Calculated properties

DFT-r2SCAN predicts that Cu₄Zr₂TeS₅ [Cm] (remark: doubtful: the cell and its end members may not have kept one structure) has an energy of mixing from Cu2ZrTe3 and Cu2ZrS3 in the C2/m structure of 9.665 meV/atom. vdW-DF-C09 predicts that Cu₄Zr₂Te₅S [Cm] (remark: doubtful: it includes the strain energy of another functional's geometry) has an energy of mixing from Cu2ZrTe3 and Cu2ZrS3 in the C2/m structure of 1.748 meV/atom.